Computed values

Calculations on a neutral Al vacancy defect (Vac_Al) (next to 4 Al, 4 Pt and 4 Ti) in Ti2PtAl3 (Cmmm) (36-atom cell, chemical potentials of the pure elements) with MACE-MPA-0 (machine-learned potential) yield a ΔEf of 1.93 eV.

With SCAN+rVV10, we obtain for a neutral Al vacancy defect (Vac_Al) in Ti6Al2O (Fm-3m) (36-atom cell, chemical potentials of the pure elements) (remark: doubtful: it includes the strain energy of another functional's geometry) a ΔEf of 4.17 eV.

With vdW-DF3-opt1, we obtain for a neutral W vacancy defect (Vac_W) in NbWGeSi3 (P4mm) (24-atom cell, chemical potentials of the pure elements) a ΔEf of 3.44 eV.

With PBEsol, we obtain for a neutral N vacancy defect (Vac_N) in Hf6NO (R-3) (32-atom cell, chemical potentials of the pure elements) a ΔEf of 3.96 eV.

With HSE06, we obtain for a neutral Zr-on-Au antisite defect (Zr_Au) (site 1 of 2) in Zr3Ti3Au2 (Pmm2) (32-atom cell, chemical potentials of the pure elements) (remark: doubtful: it includes the strain energy of another functional's geometry) a ΔEf of 2.84 eV.

With PBEsol, we obtain for a neutral Zr-on-Hf antisite defect (Zr_Hf) (next to 3 C and 3 N) in Hf3Zr3CN3 (Cm) (30-atom cell, chemical potentials of the pure elements) a ΔEf of 0.02 eV.

Calculations on a neutral Pd-on-La antisite in LaPdMnGe2 (I-4m2) (25-atom cell, from the pure elements) with BEEF-vdW (remark: doubtful: it includes the strain energy of another functional's geometry) yield a ΔEf of 3.34 eV.

Calculations on a neutral Rh vacancy defect (Vac_Rh) in Ru4Rh3 (P63/m) (28-site supercell, μ_Ru at the Ru-rich limit) with MS-PBEl (remark: doubtful: it includes the strain energy of another functional's geometry) yield a ΔEf of 2.30 eV.

Calculations on a neutral Ga vacancy defect (Va_Ga) in VFeCoGa (F-43m) (32-atom cell, chemical potentials of the pure elements) with MACE-MPA-0 (machine-learned potential) yield a ΔEf of 2.51 eV.

With HSE06, we obtain for a neutral Ni vacancy defect (Vac_Ni) (site 1 of 2) in HfTaNi6 (P-6m2) (24-atom cell, chemical potentials of the pure elements) (remark: doubtful: it includes the strain energy of another functional's geometry) a ΔEf of 1.78 eV.

Calculations on a neutral Zr-on-Mo antisite defect (Zr_Mo) in Zr2WMoC4 (P2/m) (32-atom cell, chemical potentials of the pure elements) with r2SCAN+D3(BJ) yield a ΔEf of -1.84 eV.

Calculations on a neutral W vacancy defect (Vac_W) (next to 3 S and 3 Se) in TaW3S3Se5 (P3m1) (36-atom cell, chemical potentials of the pure elements) with MACE-MPA-0 (machine-learned potential) (remark: doubtful: it includes the strain energy of another functional's geometry) yield a ΔEf of 3.59 eV.

Calculations on a neutral Ni vacancy defect (Vac_Ni) in NiAl4 (I4/mmm) (45-site supercell, μ_Al at the Al-rich limit) with OFR2 (remark: doubtful: it includes the strain energy of another functional's geometry) yield a ΔEf of 0.08 eV.

With TM, we obtain for a neutral As-on-In antisite defect (As_In) (site 5 of 7) in In7GaAs5Sb3 (R3m) (48-atom cell, chemical potentials of the pure elements) (remark: doubtful: it includes the strain energy of another functional's geometry) a ΔEf of 1.77 eV.

With HSE06, we obtain for a neutral Sc vacancy in ScNi2Au (P4/mmm) (32-atom cell, from the pure elements) (remark: doubtful: it includes the strain energy of another functional's geometry) a ΔEf of 3.52 eV.

Calculations on a neutral Sb vacancy (site 1 of 2) in Al8P5Sb3 (Amm2) (32-atom cell, from the pure elements) with HSE06 (remark: doubtful: it includes the strain energy of another functional's geometry) yield a ΔEf of 3.34 eV.

With PBEsol, we obtain for a neutral Cu vacancy defect (Vac_Cu) (next to 4 Ag and 8 Cu) in IrAgCu6 (P4/mmm) (32-atom cell, chemical potentials of the pure elements) a ΔEf of 0.93 eV.

Calculations on a neutral O interstitial in BaAg2Al2 (P4/nmm) (30-atom cell, from the pure elements) with HSE06 (remark: doubtful: it includes the strain energy of another functional's geometry) yield a ΔEf of -4.00 eV.

With SevenNet-l3i5 (machine-learned potential), we obtain for a neutral Na-on-Ag antisite defect (Na_Ag) in NaAgIn2Te4 (I-4) (32-atom cell, chemical potentials of the pure elements) a ΔEf of -1.20 eV.

Calculations on a neutral Mo vacancy defect (Vac_Mo) (site 1 of 2) in Mo2Ru3Co3 (Amm2) (32-atom cell, chemical potentials of the pure elements) with HSE06 (remark: doubtful: it includes the strain energy of another functional's geometry) yield a ΔEf of 4.21 eV.

With WC, we obtain for a neutral P self-interstitial (P_i) in Y8ZnP3Te4 (R-3m) (32-atom cell, chemical potentials of the pure elements) (remark: doubtful: it includes the strain energy of another functional's geometry) a ΔEf of -1.36 eV.

With HSE06, we obtain for a neutral Ti vacancy in Ti2NbCN2 (I4/mmm) (30-atom cell, from the pure elements) (remark: doubtful: it includes the strain energy of another functional's geometry) a ΔEf of 3.24 eV.

Calculations on a neutral O vacancy defect (Vac_O) (site 1 of 3) in theta-Al2O3 (30-site supercell, μ_O at the O-rich limit) with MACE-MPA-0 (machine-learned potential) yield a ΔEf of 7.11 eV.

Calculations on a neutral Cl vacancy defect (Vac_Cl) in Rb2ReCl6 (Fm-3m) (36-atom cell, chemical potentials of the pure elements) with r2SCAN+D3(BJ)-ATM (remark: not the ground state; doubtful: it includes the strain energy of another functional's geometry) yield a ΔEf of 3.11 eV.

With PET-OMat-S (machine-learned potential), we obtain for a neutral Ag vacancy defect (Vac_Ag) in Pt3AgZn2 (P4/mmm) (24-atom cell, chemical potentials of the pure elements) a ΔEf of 1.34 eV.

With PBEsol, we obtain for a neutral S vacancy defect (Vac_S) in marcasite FeS2 (Pnnm) (24-site supercell, μ_Fe at the Fe-rich limit) a ΔEf of 2.38 eV.

Calculations on a neutral Ga vacancy (site 2 of 3) in Ca5Ga3 (Fmmm) (32-atom cell, Ga-rich) with PBEsol yield a ΔEf of 1.21 eV.

With PET-OMat-S (machine-learned potential), we obtain for a neutral Si self-interstitial (Si_i) in Zr3TiWSi3 (P-6c2) (32-atom cell, chemical potentials of the pure elements) a ΔEf of 0.50 eV.

With r2SCAN+SOC, we obtain for a neutral Pb-on-S antisite defect (Pb_S) in Ta3PbS6 (P63/mcm) (40-atom cell, chemical potentials of the pure elements) (remark: doubtful: it includes the strain energy of another functional's geometry) a ΔEf of 3.51 eV.

Calculations on neutral N at an interstitial site (N_i) in Ba8Au2AgP (P2/m) (24-atom cell, chemical potentials of the pure elements) with optB88-vdW (remark: doubtful: it includes the strain energy of another functional's geometry) yield a ΔEf of -0.81 eV.

With HSE06, we obtain for a neutral Rh vacancy defect (Vac_Rh) (11-fold site) in CaRh6Ge3Sb (P-6m2) (33-atom cell, chemical potentials of the pure elements) (remark: doubtful: it includes the strain energy of another functional's geometry) a ΔEf of 2.07 eV.

Calculations on a neutral Pt vacancy defect (Vac_Pt) (14-fold site) in Mg2Pt6B (P4/mmm) (36-atom cell, chemical potentials of the pure elements) with PBEsol yield a ΔEf of 0.66 eV.